polar Pca2₁ phase of HfO2 with 6.25 cat.% La and H on 3.12% of anion sites, stress-free, one quasi-random Hf30La2O62H2 cell by r2SCAN+rVV10 => ECN of La 7.0, mean bond length around La 2.366 Å, ECN of Hf 6.7, mean bond length around Hf 2.130 Å, ECN of O 3.4, mean bond length around O 2.136 Å
perovskite BaTiO3 with 1 La for Ba and 1 Sc for Ti in 8 formula units, one quasi-random cell, stress-free, space group R3m by r2SCAN+rVV10 (remark: not checked against measurements) => ECoN(La) 11.0, max. La displacement from ideal site 0.20 Å, mean bond distance around Ti 1.950 Å, shortest Ti bond length 1.872 Å, ECoN(Ti) 5.3, max. Ti displacement from ideal site 0.19 Å
perovskite SrZrO3 with 1 La and 1 K for Sr per 8 formula units, lowest arrangement found, stress-free, space group Pm by r2SCAN+rVV10 (remark: not checked against measurements) => ECoN(La) 7.7, max. La displacement from ideal site 0.24 Å, mean bond distance around K 2.859 Å, shortest K bond length 2.650 Å, ECoN(K) 9.1, max. K displacement from ideal site 0.08 Å